With r2SCAN, we obtain for the (11-20) facet of rhombohedral Mg2SSe in R-3m (film thickness 5.6 Å) an electron affinity of 3.8 eV.
With WC, we obtain for the (110) facet of c-boron nitride (film thickness 9.0 Å) an electron affinity of 4.6 eV. In the lab, BN (cubic, F-43m) shows an electron affinity of -0.3 eV.
With r2SCAN, we obtain for the (11-20) facet of rhombohedral cesium oxide in R-3m (film thickness 10.6 Å) an electron affinity of 1.2 eV. When Cs2O (R-3m) is measured, the electron affinity is 0.6 eV.
Calculations on an atomically thin sheet of monoclinic MoTe4W in C2/m (1-layer-thick film) with PBE0@PBE yield an electron affinity of 3.0 eV.
With PBE+D2, we obtain for the (100) facet of ferroelectric sodium nitrite (film thickness 7.1 Å) an electron affinity of 3.1 eV.
Calculations on the (001) facet of orthorhombic cesium triiodide in Pnma (film thickness 10.5 Å) with HSE06@PBE yield an electron affinity of 3.8 eV.
With LDA, we obtain for the (010) facet of orthorhombic AlBN2 in Pmc21 (film thickness 5.0 Å) an electron affinity of 3.4 eV.
With r2SCAN, we obtain for an atomically thin sheet of tantalum iridium telluride an electron affinity of 4.5 eV.
Calculations on the (11-20) facet of trigonal CGeSi2 in P3m1 (film thickness 7.0 Å) with LDA yield an electron affinity of 4.5 eV.
Calculations on the (100) surface of GeTiO4 in Cmmm (16.2 Å film) with PBEsol yield an electron affinity of 6.4 eV.
With r2SCAN, we obtain for the (110) facet of gallium arsenide (film thickness 6.1 Å) an electron affinity of 4.7 eV. Experiment gives the (110) surface of GaAs (F-43m) an electron affinity of 4.07 eV (single crystal, (110) face, photoelectric threshold minus gap).
Calculations on the (11-20) facet of trigonal Cl3K2Na in P-3m1 (film thickness 4.3 Å) with HSE06@PBE yield an electron affinity of 1.4 eV.
With PBEsol, we obtain for the (010) surface of In2GaAlAs3P in Cm (8.2 Å film) an electron affinity of 4.0 eV.
Calculations on a sheet of TaNbWSe4S2 in Cm (1 layer) with LDA (remark: doubtful) yield an electron affinity of 5.7 eV.
Calculations on an atomically thin sheet of α-gallium telluride (1-layer-thick film) with PBE+D3(BJ) (remark: doubtful: the k-mesh, or the interpolation on it, may be too coarse) yield an electron affinity of 3.7 eV.
Calculations on a (10-10) film of CdTe (about 12 Å thick, with S for the outermost Te) with PBE0@PBE yield an electron affinity of 4.1 eV.
Calculations on the (0001) surface of α-quartz GeO2 in P3221 (9.5 Å film) with PBE yield an electron affinity of 4.6 eV.
Calculations on an atomically thin sheet of monoclinic arsenic trisulfide in P21/c (2 monolayers) with HSE06 yield an electron affinity of 3.7 eV.
With PBE0@PBE, we obtain for the (010) facet of monoclinic Al5InN6 in C2/m (film thickness 13.3 Å) an electron affinity of 3.5 eV.
With PBE, we obtain for the (100) facet of orthorhombic CdMgSe2 in Pmn21 (film thickness 8.5 Å) an electron affinity of 3.9 eV.
Calculations on a sheet of CuTe2Cl in P21/c (1 layer) with LDA yield an electron affinity of 4.4 eV.
With MS2, we obtain for the (110) surface of chalcopyrite CuGaSe2 in I-42d (7.9 Å film) an electron affinity of 3.9 eV. Experimentally, CuGaSe2 (I-42d) has an electron affinity of 4 eV.
Calculations on the (11-20) facet of trigonal AlGa2P3 in P3m1 (film thickness 3.9 Å) with PBEsol yield an electron affinity of 3.8 eV.
With PBEsol, we obtain for the (010) facet of monoclinic BiSb3Se2Te4 in Cm (film thickness 8.4 Å) an electron affinity of 4.1 eV.
With HSE06, we obtain for the point defect Se_S in a sheet of tungsten disulfide (substituted fraction x = 1/24) (remark: doubtful) an electron affinity of 3.7 eV.
Calculations on an atomically thin sheet of trigonal MoSeTe in P-3m1 (1-layer-thick film) with PBEsol (remark: doubtful) yield an electron affinity of 3.6 eV.
Calculations on an atomically thin sheet of monoclinic S3Sb4Te3 in Cm (2 monolayers) with r2SCAN+D3(BJ) (remark: doubtful) yield an electron affinity of 4.2 eV.
Calculations on the (11-20) surface of PbSnSe2 in R-3m (8.7 Å film) with r2SCAN yield an electron affinity of 3.6 eV.
With PBEsol, we obtain for the (11-20) surface of Hg2Zn3S5 in R3m (3.9 Å film) an electron affinity of 3.9 eV.
Calculations on the (100) surface of BaCdAsF in P4/nmm (6.6 Å film) with r2SCAN yield an electron affinity of 2.7 eV.
Calculations on the (100) facet of tetragonal BeGeP4SnZn in I-4 (film thickness 8.1 Å) with r2SCAN yield an electron affinity of 4.3 eV.
With PBE, we obtain for the (11-20) facet of trigonal AsGaPTl in P3m1 (film thickness 8.2 Å) an electron affinity of 4.1 eV.